niobium (110) surface, bare before adsorption, with 26.1 × 10¹⁴ O atoms/cm² adsorbed, reaction H2O(g) → O(surface) + H2(g), 0.92 nm² cell by r2SCAN+rVV10 (remark: this method missed its lab check; a rebuilt layer, which a real surface needn't reach) → average reaction energy from zero to this coverage -2.20 eV
gold (100) surface, bare before adsorption, with 17.8 × 10¹⁴ S atoms/cm² adsorbed, reaction H2S(g) → S(surface) + H2(g), 1.34 nm² cell by r2SCAN+rVV10 (remark: this method missed its lab check; a rebuilt layer, which a real surface needn't reach) → average reaction energy from zero to this coverage -0.05 eV
initially bare GaN(10-10), after adsorbing 2.0 HBr per nm², reaction HBr(g) → HBr(surface, split or whole), 0.99 nm² cell by HSE06//r2SCAN+rVV10 (remark: not checked against measurements) → average reaction energy from zero to this coverage -3.24 eV, avg. reaction energy, initial coverage 1.0 nm⁻², final coverage as stated -3.41 eV
clean GaAs(110) surface after uptake of 11.8 F atoms/nm², reaction F(g) → F(surface), 1.35 nm² cell by rev-vdW-DF2//r2SCAN+rVV10 (remark: r2SCAN+rVV10 missed its lab check on metals; a rebuilt layer, which a real surface needn't reach) → average reaction energy from zero to this coverage -4.47 eV
initially bare rutile TiO2(110), after replacing 1.7 O per nm² by S, reaction O(surface) + 1/2 S2(g) → S(surface) + 1/2 O2(g), 1.15 nm² cell by rev-vdW-DF2//r2SCAN+rVV10 (remark: not checked against measurements; sensitive to the slab's thickness) → average reaction energy from zero to this coverage 2.33 eV
initially bare ZrN(100), after adsorbing 14.3 S per nm², reaction S(g) → S(surface), 0.84 nm² cell by rev-vdW-DF2//r2SCAN+rVV10 (remark: not checked against measurements; a rebuilt layer, which a real surface needn't reach; its electronic state is in doubt; the slab may be too thin) → average reaction energy from zero to this coverage -3.96 eV
rearranged bare C54-TiSi$_2$(001) carrying 0.6 adsorbed N per nm², reaction 1/2 N2(g) → N(surface), 1.57 nm² cell by rev-vdW-DF2//r2SCAN+rVV10 (remark: not checked against measurements; a rebuilt layer, which a real surface needn't reach) → average reaction energy from zero to this coverage -1.48 eV
initially bare rutile GeO2(110), after replacing 2.8 O per nm² by 2 Cl each, reaction O(surface) + 2 HCl(g) → 2 Cl(surface) + H2O(g), 1.07 nm² cell by r2SCAN+rVV10 (remark: not checked against measurements; sensitive to the slab's thickness) → average reaction energy from zero to this coverage -1.13 eV, avg. reaction energy, initial coverage 1.9 nm⁻², final coverage as stated -0.88 eV
Ge(100)-(2×1):Cl (one Cl per dimer atom) with 1.6 O per nm² adsorbed, reaction 1/2 O2(g) → O(surface), 1.28 nm² cell by rev-vdW-DF2//r2SCAN+rVV10 (remark: r2SCAN+rVV10 missed its lab check on metals; a rebuilt layer, which a real surface needn't reach) → average reaction energy from zero to this coverage -2.38 eV, avg. reaction energy, initial coverage 0.8 nm⁻², final coverage as stated -2.38 eV
initially bare Si(111), with adatoms and rest atoms (2×2), after adsorbing 5.2 Br per nm², reaction Br(g) → Br(surface), 1.53 nm² cell by RPBE//r2SCAN+rVV10 (remark: r2SCAN+rVV10 missed its lab check on metals; a rebuilt layer, which a real surface needn't reach) → average reaction energy from zero to this coverage -2.99 eV
initially adsorbate-free p(2×2) buckled-dimer Si$_{0.5}$Ge$_{0.5}$(100), bearing 4.9 adsorbed H atoms per nm², reaction H(g) → H(surface), 1.23 nm² cell by RPBE//r2SCAN+rVV10 (remark: r2SCAN+rVV10 missed its lab check on metals; one random arrangement of the alloy) → average reaction energy from zero to this coverage -2.87 eV
clean AlN(10$\bar{1}$0) surface after uptake of 6.5 F atoms/nm², reaction HF(g) → F(surface) + 1/2 H2(g), 0.93 nm² cell by RPBE//r2SCAN+rVV10 (remark: not checked against measurements; a rebuilt layer, which a real surface needn't reach) → average reaction energy from zero to this coverage -1.63 eV
rearranged form of hydroxylated tetragonal SrTiO3(001), SrO-ended, with OH that bridge two Sr and lattice OH, after adsorbing 6.6 HF per nm², reaction HF(g) → HF(surface, split or whole), 1.21 nm² cell by rev-vdW-DF2//r2SCAN+rVV10 (remark: not checked against measurements; a rebuilt layer, which a real surface needn't reach) → average reaction energy from zero to this coverage -1.49 eV, avg. reaction energy, initial coverage 5.0 nm⁻², final coverage as stated -1.33 eV
initially bare 4H-SiC(11-20), after adsorbing 14.9 O per nm², reaction H2O(g) → O(surface) + H2(g), 1.07 nm² cell by r2SCAN+rVV10 (remark: this method missed its lab check on metals; a lower structure may exist; a rebuilt layer, which a real surface needn't reach) → average reaction energy from zero to this coverage -1.50 eV
initially bare Ag(111), after adsorbing 20.8 O per nm², reaction 1/2 O2(g) → O(surface), 0.86 nm² cell by r2SCAN+rVV10 (remark: this method missed its lab check; a rebuilt layer, which a real surface needn't reach; the slab may be too thin) → average reaction energy from zero to this coverage -0.49 eV, avg. reaction energy, initial coverage 13.9 nm⁻², final coverage as stated -0.37 eV
initially bare Rh(100), after adsorbing 10.5 F per nm², reaction HF(g) → F(surface) + 1/2 H2(g), 1.15 nm² cell by RPBE//r2SCAN+rVV10 (remark: r2SCAN+rVV10 missed its lab check) → average reaction energy from zero to this coverage 0.44 eV